ordered Ba₀.₅Ca₀.₅O in Pnma, Li incorporated on the Ca sublattice (Li_Ca), in the growth that favours it most; r2SCAN with HSE06 band edges (remark: further charges may be stable); formation energy with Fermi level at valence band top (charge +1) 1.08 eV; formation energy with Fermi level at valence band top (charge 0) 0.99 eV; formation energy with Fermi level at valence band top (charge -1) 1.85 eV
La₅O₂NS₄ in C2/m, La vacancy (V_La), site 4i at 0.27 0 0.21; DD-RSH-CAM; transition level above valence band (-1/-3) 0.86 eV; transition level below conduction band (-1/-3) 1.80 eV
rock salt LaP, La vacancy (V_La), in the growth that favours it most; r2SCAN+rVV10 with HSE06 band edges (remark: further charges may be stable); formation energy with Fermi level at valence band top (charge +3) 4.02 eV; formation energy with Fermi level at valence band top (charge +2) 3.78 eV
BaSnS₃ in Pnma, (112) face, half a layer of S termination above half a layer of S and 2 S; r2SCAN+rVV10; surface energy 0.62 J/m²
TaW₃ in Fm3̄m, (111) face, Ta termination above W and, on the other side, W termination above W and W; r²SCAN; mean surface energy 3.81 J/m²; mean tensile surface stress averaged over directions 2.7 N/m
CsNO₃-II, (112̄0) face, 2 O termination above O and Cs₃N₂O, from the bulk band edges; HSE; electron affinity 1.79 eV
CdSe in P63mc, interstitial H, in the growth that favours it most; r2SCAN+rVV10 with HSE06 band edges (remark: further charges may be stable); formation energy with Fermi level in mid gap 1.40 eV
Ca2Bi2Se5 in P-3m1, Er on Ca's site, in the growth that favours it most; r2SCAN+rVV10 with HSE06 band edges; formation energy with Fermi level at valence band top (charge +1) -0.79 eV; formation energy with Fermi level at valence band top (charge 0) 0.65 eV
Ba₄Mg(CN₂)₄F₂ in P2₁/c, (001) face, BaN₂ termination above C, from the bulk band edges; r²SCAN; ionization energy 4.43 eV
rutile SnO2 in P42/mnm, Al on Sn's site next to Ga on Sn's site; r²SCAN; binding energy (positive if they attract) (Al_Sn(0) + Ga_Sn(-1) → Al_Sn–Ga_Sn(-1)) 0.11 eV; binding energy (positive if they attract) (Al_Sn(-1) + Ga_Sn(-1) → Al_Sn–Ga_Sn(-2)) -0.41 eV
WOF₃ in P2₁2₁2₁, (001) face, half a layer of F termination above W, OF, OF, W, 4 F and W; r2SCAN+U; filled surface states above valence top 0.56 eV; tensile surface stress averaged over directions -0.1 N/m
vacancy-ordered double perovskite Cs₂PtCl₆, (111) face, Cs termination above 3 Cl; r2SCAN+rVV10; tensile surface stress averaged over directions 0.1 N/m